Relaxed structures from a DFT study of the reaction Si-O + HF → Si-F + H-O of one molecule with one Si-O bond in amorphous Na2Si2O5

They can include metastable forms, forms that only their symmetry keeps from distorting, and reference structures, such as a clean host or a free molecule. Many lattices were held, and may come from another functional. Learned potentials proposed many of the starting structures, and made any amorphous part.

A cell of the film after the reaction (1 F, 1 H, 24 Na, 60 O and 24 Si atoms), relaxed in r2SCAN+rVV10:
110
Lattice="12.013 0.8759 -0.0353 0.8504 10.7735 -0.0115 -0.0292 -0.0181 11.2346" pbc="T T T"
O 8.881 8.059 0.192
Na 8.294 1.379 0.255
O 1.075 2.999 0.268
O 3.238 8.392 0.323
O 7.624 10.409 0.329
O 11.369 6.924 0.393
Na 3.042 1.587 0.667
Na 4.47 6.217 0.726
O 5.142 10.15 0.703
O 7.309 3.51 0.831
Na 7.581 5.869 0.943
Na 1.37 7.176 1.231
Si 8.378 9.249 1.159
Si 4.126 9.185 1.46
Si 0.959 3.176 1.834
O 9.627 5.506 1.793
O 9.616 10.097 1.798
Si 10.983 6.286 1.907
O 4.931 4.061 2.015
O 5.902 1.66 2.128
Si 6.411 3.276 2.135
O 2.859 5.722 2.144
O 12.274 5.411 2.349
O 4.944 8.046 2.274
O 7.527 8.571 2.33
O 12.049 2.819 2.39
O 3.077 10.021 2.385
O 2.464 3.081 2.536
Si 3.497 4.423 2.82
O 11.04 7.625 2.848
O 9.981 1.248 2.951
O 0.941 8.554 3.041
O 6.696 6.2 3.103
Si 6.344 7.721 3.089
Si 9.851 10.773 3.248
F 6.031 10.372 3.302
Si 6.044 0.945 3.545
Si 11.303 2.005 3.541
O 7.138 3.366 3.559
Si 2.123 9.571 3.654
Na 8.689 5.194 3.832
Si 11.763 8.63 3.89
O 8.429 11.246 3.914
O 0.386 0.095 4.197
O 10.575 9.756 4.276
O 3.704 4.502 4.414
Na 2.61 6.593 4.558
Na 2.713 2.322 4.747
O 10.649 2.938 4.701
Na 5.914 4.812 4.725
O 6.2 8.244 4.674
H 6.054 9.205 4.674
O 5.177 1.504 4.768
O 2.985 8.949 4.813
O 12.411 8.085 5.197
Na 8.301 2.494 5.259
O 10.468 5.528 5.394
Si 11.206 4.171 5.647
O 0.852 3.119 5.742
Si 5.116 1.723 6.396
O 7.497 5.135 6.546
Na 7.347 7.411 6.52
Na 4.46 8.406 6.512
Na 1.528 8.755 6.452
O 6.307 2.822 6.575
Na 10.039 9.951 6.744
O 3.689 2.206 6.821
Na 0.46 5.757 6.809
Na 3.37 4.449 6.876
O 2.768 6.775 6.956
O 8.995 1.476 7.104
O 6.401 11.084 7.075
O 11.1 3.773 7.27
Si 0.807 2.807 7.459
Si 6.799 4.073 7.493
Na 11.12 1.358 7.654
Na 9.474 5.258 7.727
O 8.146 9.189 7.722
O 11.992 9.928 7.899
O 1.08 1.362 8.021
O 5.657 7.218 8.018
O 1.43 4.101 8.121
O 5.454 4.58 8.295
Si 7.329 10.429 8.269
Si 2.654 7.016 8.512
Si 8.556 1.899 8.577
O 7.813 3.432 8.619
Na 3.161 1.125 8.795
O 2.969 8.601 8.907
O 7.336 0.851 9.031
Si 5.272 6.078 9.047
O 1.081 6.834 9.042
Si 12.134 9.082 9.215
O 3.62 6.056 9.424
O 6.256 9.934 9.45
Na 7.414 7.775 9.468
O 9.663 2.003 9.743
O 10.702 8.548 9.722
O 9.482 6.138 9.77
Na 1.206 4.742 10.187
Na 0.104 1.284 10.271
Na 5.9 3.433 10.323
Si 2.517 9.31 10.335
O 6.071 6.046 10.432
O 0.902 8.965 10.495
O 2.852 10.824 10.486
O 4.864 1.503 10.572
Si 10.109 7.322 10.598
Na 9.238 4.105 10.875
Si 6.144 10.792 10.855
